Simulation summary

Calculations on Zr2S3 [C2/m] with GFN1-xTB (tight binding) yield a N(E) within ~0.4 eV of EF of 2.410 states/eV per atom. Calculations on niobium replacing nickel in gamma′-trinickel aluminide [Pm-3m] (sublattice concentration 1/24) with BLYP yield a N(E) within ~0.4 eV of EF of 0.845 states/eV per atom, a net spin magnetization integrated over the cell of 0.005 Bohr magnetons and a highest spin magnetic moment among all atomic sites of 0.001 Bohr magnetons. With PBEsol, we obtain for aluminum replacing rhodium in L12 NbRh3 (x_Al = 16.7%) a N(E) within ~0.4 eV of EF of 0.645 states/eV per atom. Calculations on a neutral interstitial oxygen atom in Pd3Se8 [R-3] (44-atom simulation cell) with r²SCAN+rVV10 yield a N(E) within ~0.4 eV of EF of 0.516 states/eV per atom. Calculations on Co4Fe4PdPt3Ni4 [C2/m] with HSE06 yield a N(E) within ~0.4 eV of EF of 0.308 states/eV per atom, a spin polarization near EF of -39.93 % and a highest spin magnetic moment among all atomic sites of 3.393 Bohr magnetons. Calculations on Y4IrIn [F-43m] with HSE12s yield a N(E) within ~0.4 eV of EF of 0.670 states/eV per atom. With optB86b-vdW, we obtain for Pb substituting for Ir in TaIrSi [Pnma] (1 in 8) a N(E) within ~0.4 eV of EF of 0.445 states/eV per atom. Calculations on TcF2Cl2 [Cmmm] with r²SCAN+rVV10 yield a N(E) within ~0.4 eV of EF of 0.839 states/eV per atom. With PBEsol, we obtain for a neutral oxygen monovacancy (site 4 of 4) in monazite-type europium orthophosphate (24-atom simulation cell) a N(E) within ~0.4 eV of EF of 1.370 states/eV per atom, a spin polarization near EF of 99.71 %, a net spin magnetization integrated over the cell of 26 Bohr magnetons and a highest spin magnetic moment among all atomic sites of 6.290 Bohr magnetons. Calculations on a neutral Rh vacancy in Mg4Rh2PtAu [R-3m] (32-atom cell) with TASK yield a N(E) within ~0.4 eV of EF of 0.276 states/eV per atom. Calculations on iron replacing iridium in Mo6IrPt [Pm-3] (sublattice concentration 1/4) with PBEsol yield a N(E) within ~0.4 eV of EF of 1.005 states/eV per atom, a spin polarization near EF of -2.35 %, a net spin magnetization integrated over the cell of 3.017 Bohr magnetons and a highest spin magnetic moment among all atomic sites of 2.188 Bohr magnetons. Calculations on Zr3PdAl3Ge2 [P31m] with PBEsol yield a N(E) within ~0.4 eV of EF of 0.646 states/eV per atom. Calculations on Ta substituting for Ti (next to 12 Co and 4 Ti) in Ti3NbCo8 [Cm] (1 in 9) with HISS (remark: doubtful: the cells may differ in a second way, such as a distortion that only some of them made, so their differences needn't come from the stated change) yield a N(E) within ~0.4 eV of EF of 0.771 states/eV per atom. Calculations on a neutral zirconium monovacancy in Zr2In9 [P-3] (33-atom simulation cell) with LDA yield a N(E) within ~0.4 eV of EF of 0.432 states/eV per atom. Calculations on InAl2P2Sb [P3m1] with PBEsol+D3 yield a N(E) within ~0.4 eV of EF of 0.141 states/eV per atom. With HSE06, we obtain for a neutral Pt-on-Pd antisite in ScPtPd2 [P4/mmm] (32-atom cell) a N(E) within ~0.4 eV of EF of 0.477 states/eV per atom.